Computed values

Formula, Symmetry, Case, Functional, Remark, Result, experiment
post-titanite CaGe2O5, -, "substitutional carbon impurity at the oxygen site (site 3 of 4), sublattice concentration 1/20", PBEsol, doubtful, calculated max. energy gap near EF 1.724 eV, -
HfV2MoO10, Pmn21, "Sn substituting for V (site 2 of 2), 1 in 4", r2SCAN0, doubtful, calculated max. energy gap near EF 3.554 eV, -
monoclinic Ga3Sc2YN6, C2/m, "neutral vacant nitrogen site (site 1 of 2), 36-atom supercell", LDA, -, calculated max. energy gap near EF 0.524 eV; calculated highest occupied to lowest unoccupied eigenvalue gap 0.000 eV, -
CaAgRhH6, F-43m, "Mn substituting for Rh, 1 in 4", HSE06, doubtful, calculated max. energy gap near EF 2.543 eV, -
orthorhombic Hf2PbCaO6, Imm2, "substitutional strontium impurity at the calcium site, sublattice concentration 1/4", MGGAC, -, calculated max. energy gap near EF 3.856 eV; calculated highest occupied to lowest unoccupied eigenvalue gap 3.856 eV, -
monoclinic Ga2S3, Cc, "Ge substituting for S (site 1 of 3), 1 in 24", DD-RSH-CAM, doubtful, calculated max. energy gap near EF 1.867 eV, undoped Ga2S3 (Cc): band gap = 3.2 eV
InGa3AsSb3, Pm, -, LC-ωPBE, doubtful, calculated max. energy gap near EF 3.756 eV; calculated highest occupied to lowest unoccupied eigenvalue gap 3.756 eV, -
M'-TaLuO4, -, "substitutional vanadium impurity at the tantalum site, sublattice concentration 1/4", HSEsol, -, calculated max. energy gap near EF 3.832 eV; calculated highest occupied to lowest unoccupied eigenvalue gap 3.832 eV, -
MnHfF6, R-3, "Ta substituting for Hf, 1 in 4", DD-r2SCANH, doubtful, calculated max. energy gap near EF 5.758 eV, -
rhombohedral MoSc2CaO6, R3, -, mBEEF, -, calculated max. energy gap near EF 2.611 eV; calculated highest occupied to lowest unoccupied eigenvalue gap 0.000 eV, -
MnCaCl6, -, 2D sheet, HSE06, -, calculated max. energy gap near EF 2.776 eV; calculated highest occupied to lowest unoccupied eigenvalue gap 2.776 eV; highest spin moment of any atom 3.070 Bohr magnetons, -
monoclinic AuNaS2O8, P21/c, "neutral vacant oxygen site (site 2 of 4), 48-atom supercell", PBEsol, -, calculated max. energy gap near EF 2.537 eV; calculated highest occupied to lowest unoccupied eigenvalue gap 1.884 eV, -
2H-MoS2, P63/mmc, "substitutional iridium impurity at the molybdenum site, sublattice concentration 1/8", LDA, -, calculated max. energy gap near EF 0.202 eV; calculated highest occupied to lowest unoccupied eigenvalue gap 0.000 eV, -
orthorhombic Ti4Pb3SrO12, Amm2, -, HSEsol, -, calculated max. energy gap near EF 3.176 eV; calculated highest occupied to lowest unoccupied eigenvalue gap 3.176 eV, -
trigonal HgScRbBr6, P312, "neutral vacant bromine site, 27-atom supercell", LDA, -, calculated max. energy gap near EF 1.517 eV; calculated highest occupied to lowest unoccupied eigenvalue gap 0.000 eV, -
Cd4Hg3Se2Te5, P1, "neutral Cd vacancy (site 4 of 4), 28-atom cell", HSE06, -, calculated max. energy gap near EF 0.634 eV; calculated highest occupied to lowest unoccupied eigenvalue gap 0.000 eV, -
chalcopyrite GaAgS2, I-42d, "substitutional boron impurity at the gallium site, 25% B-doped", DD-PBE0, -, calculated max. energy gap near EF 2.535 eV; calculated highest occupied to lowest unoccupied eigenvalue gap 2.535 eV, undoped GaAgS2 (I-42d): band gap = 2.7 eV
Sn3MgO4, -, "neutral vacant tin site (site 1 of 2) in a sheet, 32-atom supercell", HSE06, -, calculated max. energy gap near EF 1.555 eV; calculated highest occupied to lowest unoccupied eigenvalue gap 1.207 eV; total spin moment per cell 2 Bohr magnetons; highest spin moment of any atom 0.109 Bohr magnetons, -
wolframite-type TaScO4, -, -, r2SCAN+rVV10, -, calculated max. energy gap near EF 4.608 eV; calculated highest occupied to lowest unoccupied eigenvalue gap 4.608 eV, -
α-quartz SiO2, -, -, PBE0, -, calculated max. energy gap near EF 8.594 eV; calculated highest occupied to lowest unoccupied eigenvalue gap 8.594 eV, "band gap = 9.0 eV (quartz, approximate)"
c-Zr3N4, I-43d, "substitutional gadolinium impurity at the zirconium site, sublattice concentration 1/12", HSE06, -, calculated max. energy gap near EF 1.427 eV; calculated highest occupied to lowest unoccupied eigenvalue gap 0.000 eV, "undoped Zr3N4 (cubic (c-Zr3N4), I-43d): band gap = 1.6 eV"
ScGa4Al3N8, Cm, "neutral Ga-on-Al antisite (site 2 of 3), 32-atom cell", HSE06, -, calculated max. energy gap near EF 3.920 eV; calculated highest occupied to lowest unoccupied eigenvalue gap 3.920 eV, -
monoclinic ordered Mg0.4Cd0.6S0.2Se0.8, Cm, "neutral vacant selenium site (site 2 of 4), 30-atom supercell", PBEsol, -, calculated max. energy gap near EF 1.322 eV; calculated highest occupied to lowest unoccupied eigenvalue gap 1.322 eV, -
monoclinic Al3GaIn2Sb6, Pm, "substitutional arsenic impurity at the antimony site (site 4 of 6), sublattice concentration 1/24", PBE0, -, calculated max. energy gap near EF 1.823 eV; calculated highest occupied to lowest unoccupied eigenvalue gap 1.823 eV, -